Crystal	Symmetry	System	Method	Remark	Result
o-hafnium oxide	Pca21, No. 29	Sr_Hf–Ta_Hf pair, charge 0, spin 1/2, about C1 symmetry	DFT-HSE06	this charge is never the stable one; the electron may be partly the host's own	net unpaired spin on all hafnium atoms combined -0.02 electrons; net unpaired spin on all oxygen atoms combined 1.00 electrons; net unpaired spin on all strontium atoms combined 0.02 electrons; net unpaired spin on all tantalum atoms combined 0.00 electrons
HfZrO4	Pc	Mg on Hf's site next to Si on Hf's site, polar orthorhombic phase, Hf and Zr in alternate (001) planes, charge -1, spin 1/2, about C1 symmetry	r2SCAN on HSE06 geometries	this charge is never the stable one	net unpaired spin on all hafnium atoms combined -0.02 electrons; net unpaired spin on all magnesium atoms combined 0.00 electrons; net unpaired spin on all oxygen atoms combined 1.03 electrons; net unpaired spin on all silicon atoms combined 0.00 electrons; net unpaired spin on all zirconium atoms combined -0.01 electrons